Calculated properties

When PbMoO4 (I41/a) is measured, the thermal conductivity is 1.5 W/(m K) (along c).
Q: What does DFT-r2SCAN give for wulfenite (lead molybdate) in I41/a, #88 (temperature: 300)?
A: The κ_L along c at 300 K (r2SCAN-BTE) is 1.22 W m-1 K-1.

Q: What does DFT-r2SCAN give for Sc10TaNb9O40 in P2?
A: The bulk modulus B is 181 GPa.

Task: estimate the DFT-r2SCAN result for the (100) face of monoclinic Zr4TiSnO12 in P21, #4.
Answer: surface energy γ 1.35 J m-2

Q: What does r2SCAN+rVV10 give for monoclinic (NO)2(B2F7)(BF4) in C2, #5?
A: The density is 2.29 g/cm³, the energy relative to the most stable decomposition products is -11 meV per atom and the cohesive energy per atom is 4.67 eV per atom.

Q: What does DFT-r2SCAN give for tetragonal Zr10Co9CuSn2Bi8 in P-4, #81 (temperature: 300)?
A: The lattice contribution to the thermal conductivity at 300 K, maximized over direction (Boltzmann equation, r2SCAN functional) is 11.35 W m-1 K-1, the isotropic average of the lattice thermal conductivity tensor at 300 K without isotopic disorder (phonon Boltzmann equation, r2SCAN meta-GGA) is 9.82 W m-1 K-1, the relative weight of four-phonon processes in the scattering of heat-conducting phonons at 300 K (r2SCAN Boltzmann transport) is 2.6 %, the Λ at κ_cum/κ_L = 0.5 (r2SCAN phonon BTE, 300 K) is 75.5 nm, the BTE-calculated LTC along the a axis at 300 K using r2SCAN is 8.78 W m-1 K-1 and the lattice thermal conductivity along the b axis at 300 K (BTE, r2SCAN) is 8.78 W m-1 K-1.

Q: What does DFT-r2SCAN give for monoclinic Ca2Hf3Ti3O14 in C2/c, #15?
A: The volume is 11.6 A^3/atom.

Q: What does DFT-r2SCAN give for the (100) face of triclinic Bi2O(SeO4)2 in P-1, #2?
A: The surface energy γ is 0.36 J m-2.

Task: estimate the DFT-r2SCAN result for monoclinic CoRuSi2 in P21, #4.
Answer: density 7.47 g/cm³ and cohesive energy per atom 5.64 eV per atom

Q: What does DFT-r2SCAN give for VFe3 in Fm-3m?
A: The net magnetization is 1.36 Bohr magnetons per atom.

Task: estimate the DFT-r2SCAN result for cubic Mo6IrGe in Pm-3, #200.
Answer: volume 15.2 A^3/atom

Task: estimate the HSE06 with spin-orbit coupling where it matters, at 300 K result for tetragonal Ba4SrSn5O15 in P4/mmm, #123.
Answer: density of states effective mass of holes calculated with the HSE06 hybrid functional 2.99 m0

Q: What does r2SCAN+rVV10 give for rhombohedral Sc2AsSe in R-3m, #166?
A: The formation energy per atom is -1.78 eV per atom.

Task: estimate the r2SCAN, from the optical spectrum result for trigonal Sc6ZrTe9 in P-31m, #162 (wavelength: 633, thickness: 10).
Answer: Drude plasma frequency 2.98 eV

Task: estimate the phonons alone in PBEsol, with the spins held in order, at 300 K result for VMnCo4Ge2 in P4/mmm.
Answer: phonon-limited electrical resistivity at 300 K 73.19 micro-ohm cm

Q: What does r2SCAN, averaged at 300 K, over all directions give for cubic Ra2PbTiO6 in Fm-3m, #225?
A: The direction-averaged hole mass is 2.08 m0.

Task: estimate the r2SCAN+U result for tetragonal CsCuO in I41/acd, #142.
Answer: net magnetization 0.00 Bohr magnetons per atom

Q: What does r2SCAN, Reuss's bound at 300 K give for tetragonal BaSrF4 in I41/amd, #141?
A: The bulk modulus (Reuss bound) at 300 K calculated with r²SCAN is 61.8 GPa.

Task: estimate the r2SCAN+U result for monoclinic Na4NiO3 in Cc, #9.
Answer: volume 14.4 A^3/atom

Q: What does HSE06 with spin-orbit coupling where it matters, at 300 K give for SnSiAs2 in P3m1 (carriers: holes)?
A: The density of states effective mass of holes calculated with the HSE06 hybrid functional is 0.40 m0.

Q: What does RPBE against the same mixture relaxed again give for HfMo3O8 in P63mc (compare: mixture)?
A: The energy above the competing-phase mixture (RPBE) is 64 meV per atom.

Q: What does DFT-r2SCAN give for cubic Mg3ZnO4 in Pm-3m, #221?
A: The modulus of elasticity in shear is 119 GPa and the Young's modulus E is 290 GPa.

Q: What does DFT-r2SCAN give for the (100) surface of Ni2FeO4 in Fd-3m?
A: The WF is 5.63 eV.

Task: estimate the DFT-r2SCAN result for tetragonal TaBP2O9 in I-4c2, #120.
Answer: theoretical bandgap energy 4.07 eV

Task: estimate the DFT-r2SCAN result for the (111) surface of Li5Cd4SnSb3 in P-42m.
Answer: surface energy γ 0.38 J m-2